First-principles data

With PBE, we obtain for ZnHg$_2$S$_2$Se (P1, No. 1) a formation enthalpy of -0.47 eV/atom.
With MACE-MPA-0+D3(BJ) (machine-learned potential), we obtain for wurtzite InN (P63mc) a formation enthalpy of -0.05 eV/atom. In experiments on InN (P63mc), the formation enthalpy is -4.8 kcal/mol, or -0.104 eV/atom (298 K).
With LDA, we obtain for HfThSi$_2$O$_8$ (I$\bar{4}$m2, No. 119) a formation enthalpy of -3.56 eV/atom.
Calculations on TiSnSe$_4$ (P2/m, No. 10) with PBE+D3(BJ) yield a formation enthalpy of -0.68 eV/atom.
With PBE, we obtain for AuP$_2$I (Pmma, No. 51) a formation enthalpy of 0.08 eV/atom.
With SCAN, we obtain for Cd$_2$Al$_4$S$_7$O (R3m, No. 160) (remark: doubtful: it includes the strain energy of another functional's geometry) a formation enthalpy of -1.27 eV/atom.
Calculations on Fe$_4$MnCo$_2$Pt (P4/mmm, No. 123) with r2SCAN yield a formation enthalpy of -0.13 eV/atom.
With revPBE, we obtain for HfTaNbC$_3$ (I4mm, No. 107) a formation enthalpy of -0.78 eV/atom.
With r2SCAN, we obtain for NbMoC$_2$ (P$\bar{3}$m1, No. 164) a formation enthalpy of -0.11 eV/atom.
Calculations on InTe (R3m, No. 160) with vdW-DF-cx yield a formation enthalpy of -0.30 eV/atom. Experimentally, InTe (I4/mcm) has a formation enthalpy of -17.2 kcal/mol (298 K).
Calculations on Y$_2$In$_2$Ga$_3$AlN$_8$ (Pm, No. 6) with PET-MAD-S 1.6+D3(BJ) (machine-learned potential) yield a formation enthalpy of -0.83 eV/atom.
Calculations on LuBiAl$_2$O$_6$ (R3, No. 146) with PBE yield a formation enthalpy of -2.64 eV/atom.